Simulation summary

compound & space group & functional & calculated band gap [eV] \\
\hline
NbHS2 & R3m, no. 160 & HSE06 & 2.39 \\
AgVCl5 & C2/c, no. 15 & r2SCAN+U+rVV10 & 0.59 \\
GdZnPO & R-3m & HSE06 & 2.05 \\
BaCaGeS4 & P21/m, no. 11 & HSE06 & 3.44 \\
LaCeCuS4 & P21/m, no. 11 & HSE06 & 0.00 \\
MnSc3N4 & Cmmm & HSE06 & 0.60 \\
LiCu3MnSe4 & P-43m & HSE06 & 0.00 \\
Cu4Zr7S16 & R3m, no. 160 & HSE06 & 1.09 \\
LaCuMgFeO6 & Pc, no. 7 & HSE06 & 1.09 \\
Ba4CaMo3O12 & Immm & HSE06 & 0.82 \\
Mg2RhPt5 & Pbam, no. 55 & r²SCAN & 0.00 \\
Tl3AmS3 & P21/m, no. 11 & r2SCAN+rVV10 & 0.00 \\
PaPuMoO6 & P-31c, no. 163 & r²SCAN & 0.12 \\
Cd3O2F2 & P21/c, no. 14 & HSE06 & 2.41 \\
Bi2AsP & R3m, no. 160 & HSE06 & 0.00 \\
SrZr4Se8 & R-3m, no. 166 & HSE06 & 0.00 \\